Within GGA-PBEsol, the point defect v_{Rb}× (12-fold site) in Rb₃Mn₂Br₇ (space group #139) (24-atom cell, from the pure elements) (remark: not the ground state) is found to have a defect formation enthalpy ΔH_f of 3.36 eV.

The point defect v_{Ta}× in Ta₂CN (space group #36) (32-atom cell, from the pure elements) was studied in r²SCAN, where its defect formation enthalpy ΔH_f equals 4.03 eV.

The point defect Nᵢ× in YCu₃Al₂ (space group #191) (36-atom cell, from the pure elements) was studied in PET-MAD-S 1.6 (machine-learned potential), where its defect formation enthalpy ΔH_f equals -0.83 eV.

Within GGA-PBEsol, the point defect Cd_{La}× in LaPdCd (space group #157) (27-atom cell, from the pure elements) is found to have a defect formation enthalpy ΔH_f of 1.53 eV.

Within HSE, a neutral Hf vacancy in HfZrTi2As2 (space group I4mm) (30-atom cell, from the pure elements) (remark: doubtful: it includes the strain energy of another functional's geometry) is found to have a defect formation enthalpy ΔH_f of 3.22 eV.

Within r²SCAN, the point defect Ca_{Zr}× in calcium hexafluorozirconate (space group #67) (32-atom cell, from the pure elements) (remark: doubtful: the cell's symmetry or starting geometry may have kept it from a lower structure) is found to have a defect formation enthalpy ΔH_f of 9.69 eV.

Within HSE, the point defect v_{In}× (6-fold site) in Cu₂In₃ (space group #164) (30-atom cell, In-rich) (remark: doubtful: it includes the strain energy of another functional's geometry) is found to have a defect formation enthalpy ΔH_f of 0.37 eV.

The point defect P_{Pd}× (4-fold site) in La₂Pd₄P₃ (space group #5) (36-atom cell, from the pure elements) was studied in SevenNet-l3i5 (machine-learned potential), where its defect formation enthalpy ΔH_f equals 1.32 eV.

The point defect v_{Cu}× in SrCuF₄ (space group #140) (24-atom cell, from the pure elements) was studied in HSE (remark: doubtful: it includes the strain energy of another functional's geometry), where its defect formation enthalpy ΔH_f equals 6.78 eV.

A neutral Se vacancy (site 3 of 4) in HfPt2S2Se4 (space group P3m1) (36-atom cell, from the pure elements) was studied in MACE-MPA-0+D3(BJ) (machine-learned potential), where its defect formation enthalpy ΔH_f equals 2.00 eV.

Within r²SCAN, the point defect v_{In}× in InGa₂Al₃P₆ (space group #156) (48-atom cell, from the pure elements) (remark: doubtful) is found to have a defect formation enthalpy ΔH_f of 3.88 eV.

The point defect Bi_{Tl}× (site 1 of 2) in YTl₂BiS₄ (space group #10) (32-atom cell, from the pure elements) was studied in PET-MAD-S 1.6 (machine-learned potential), where its defect formation enthalpy ΔH_f equals 2.03 eV.

Within GGA-PBEsol, the point defect v_{Cl}× in sodium hexachloromolybdate(III) (space group #163) (40-atom cell, from the pure elements) is found to have a defect formation enthalpy ΔH_f of 3.50 eV.

Within GGA-PBEsol, the point defect v_{Ga}× (site 1 of 3) in Ga₇N₃As₄ (space group #146) (42-atom cell, from the pure elements) (remark: doubtful) is found to have a defect formation enthalpy ΔH_f of 2.38 eV.

Within GGA-PBEsol, the point defect v_{Te}× (site 2 of 2) in a sheet of Pt₃Se₄Te₂ (27-atom cell, from the pure elements) is found to have a defect formation enthalpy ΔH_f of 1.95 eV.

Within SevenNet-0 (machine-learned potential), the point defect Au_{Se}× (next to 2 Cr and 1 Se) in CrAuSe₄ (space group #10) (24-atom cell, from the pure elements) is found to have a defect formation enthalpy ΔH_f of 0.86 eV.

Within r2SCAN+rVV10, the point defect Ni_{Ru}× in RuPt₂NiAl₄ (space group #139) (32-atom cell, from the pure elements) is found to have a defect formation enthalpy ΔH_f of 0.75 eV.

The point defect Hf_{Ni}× (site 3 of 3) in YHf₂Ni₉ (space group #12) (36-atom cell, from the pure elements) was studied in PET-OMat-S (machine-learned potential), where its defect formation enthalpy ΔH_f equals 0.86 eV.

The point defect Hᵢ× in Y₃PtPd₂In₃ (space group #157) (27-atom cell, from the pure elements) was studied in HSE (remark: doubtful: it includes the strain energy of another functional's geometry), where its defect formation enthalpy ΔH_f equals -0.51 eV.

Within HSE, the point defect Ti_{In}× in Ti₆InBi (space group #200) (32-atom cell, from the pure elements) (remark: doubtful: it includes the strain energy of another functional's geometry) is found to have a defect formation enthalpy ΔH_f of -0.31 eV.

The point defect v_{Ni}× in LaPtNi₂ (space group #12) (36-atom cell, from the pure elements) was studied in r²SCAN, where its defect formation enthalpy ΔH_f equals 1.10 eV.

Within vdW-DF2, the point defect v_{F}× (site 1 of 4) in barium tetrafluorobromate (space group #82) (44-atom cell, from the pure elements) (remark: doubtful: it includes the strain energy of another functional's geometry) is found to have a defect formation enthalpy ΔH_f of 2.27 eV.

The point defect Hᵢ× in ScCu₂O₄ (space group #88) (28-atom cell, from the pure elements) was studied in PET-OMat-S (machine-learned potential), where its defect formation enthalpy ΔH_f equals -0.06 eV.

Within r²SCAN, the point defect Al_{Mo}× (next to 4 Al, 2 Cu and 8 Mo) in Mo₅CuAl₂ (space group #115) (32-atom cell, from the pure elements) is found to have a defect formation enthalpy ΔH_f of -0.73 eV.